Computed values

bare monoclinic HfO2(-111), C atom (in C9H24HfN3; bonded to 2 H, N and C; one of 3 alike) of the adsorbed product of the step Hf(NEtMe)4 → Hf(NEtMe)3* + NEtMe*, coverage 0.76 per nm² | r2SCAN on r2SCAN+rVV10 geometries (remark: the product may have lower forms) | ground-state QTAIM charge of C: 0.41 e | QTAIM charge of C in the presence of the core hole, including the hole's charge: -0.74 e | number of electrons gained by the adsorbate on core-hole formation from Bader analysis, which overestimates the charge transfer: 0.21 | peak-to-peak variation of the initial-state carbon 1s shift among like atoms: 0.25 eV
Ir_Ti substitutional defect in amorphous Ti35Al15N50, mean value over the sites sampled | PBEsol on r2SCAN geometries (remark: not checked against measurements; a learned potential made the glass; some hops don't start from their lowest state; some hops differ from the host atom's; sites were chosen for an easy hop of the host's atom) | impurity–vacancy binding energy with a neighboring V_Ti (positive values mean attraction): -0.13 eV | relative activation energy for vacancy hopping vs Ti (barrier difference less binding): -0.02 eV
wurtzite InN (P63mc), Ge on In's site, charge +1, no free-carrier scattering, 1e20 defects/cm³, averaged over directions | r2SCAN + T-matrix and Boltzmann transport (remark: this method missed its lab check on dopants that give free carriers; the defect's scattering is probably a little low) | lattice thermal conductivity κ_L at 300 K including only the force-constant perturbation of the defect: 78.7 W/(m·K)
Ti3AlC(001)–amorphous HfO2–Ti3AlC(001) junction, mean line of the regular O atoms 3 to 5.5 Å from the metal in the amorphous HfO2 in a stack | LAK ΔSCF on r2SCAN geometries (remark: one small model of the interface; the oxide's binding energies are probably too high) | binding energy of the oxygen 1s core level from the Fermi energy, calibrated using one experimental line: 531.39 eV
bare wz-ZnO(10-10) slab, etch step *Zn + *OH + HF(g) → *Zn-F + H2O(g) (HF turning OH into H2O; once the site has reacted with 1 HF), A_cell = 1.34 nm² | r2SCAN+rVV10 | zero-point vibrational energy (ZPVE) correction to the reaction energy, with reactants and products at infinite separation: 0.00 eV
bond cleavage in COOH* yielding CO2* + H* on ε-TaN(10-11) terminated by N atoms | rev-vdW-DF2 (remark: this method missed its lab check) | intrinsic activation energy of the surface step, from the adsorbed reactant: 0.32 eV
CO_ad → C_ad + O_ad on Al/Ni-terminated NiAl(110) | harmonic transition-state theory on r2SCAN+rVV10//rev-vdW-DF2 (remark: the same calculation in rev-vdW-DF2 missed its lab check on barriers) | log10 k_fwd (s⁻¹) at 200 °C: -4.5 | log10 k_fwd (s⁻¹) at 300 °C: -1.7 | log10 k_fwd (s⁻¹) at 400 °C: 0.3 | 300 °C reverse rate constant per site at unit coverages, log10(k/s⁻¹): -3.7 | log10 of the fraction of gas-phase collisions with the surface that lead to reaction at 300 °C: -5.0
gaseous BMe(OMe)⁻, singlet, anion of: methoxo(methyl)boron | ωB97X-D3(BJ) | center–ligand internuclear distance R(B–C): 1.615 Å | B–O separation: 1.399 Å | bond angle ∠(C–B–O): 107 deg